formula & space group & case & method & remark & result \\
\hline
Ba3SrSb2O9 & P-1 & K on Ba's site, site 2i at 0.36 0.68 0.6 & r2SCAN with HSE06 band edges & further charges may be stable & zero phonon line (electron capture at charge 0) 3.93 eV; relaxation energy (electron capture at charge 0) 1.61 eV; mean phonon energy (electron capture at charge 0) 52 meV; classical barrier to nonradiative capture (electron capture at charge 0) 0.83 eV; emission peak if radiative (electron capture at charge 0) 2.32 eV; emission width at 300 K (electron capture at charge 0) 0.78 eV \\
zinc silicate phase IV(010) & - & terminated by O over Zn, from the bulk band edges & HSE06 & - & ionization potential 8.91 eV \\
Zn0.125Mg0.875V2O4 & I41/a & random alloy & HSE06 & - & computed band gap 2.79 eV \\
MgWRu$_2$(100) & #225 & terminated by 2 Ru over MgW & r2SCAN & - & work function 4.01 eV \\
LiBiO$_2$ & #129 & - & r2SCAN+rVV10 & - & computed least direct gap 1.30 eV; computed band gap with spin-orbit coupling 0.99 eV \\
Gd$_3$ONSe$_2$ & #12 & neutral O monovacancy (VO), in the oxygen-rich limit & r2SCAN & - & formation energy 6.53 eV \\
Ti$_6$O(0001) & #163 & terminated by 3 Ti over 3 Ti & r2SCAN & - & work function 4.55 eV \\
Sr2Zn2As3 & C2/m & interstitial H & HSE06 & - & transition level above valence band (+1/-1) 0.27 eV; transition level below conduction band (+1/-1) 0.38 eV \\